Simulation summary

We ran G0W0@r²SCAN on Pb3SnS3I2 (space group P3m1) (start: r²SCAN) and found that its lowest direct r2SCAN+G0W0 bandgap is 1.35 eV and its ΔEg (direct minus fundamental, G0W0 from r²SCAN) is 0.00 eV.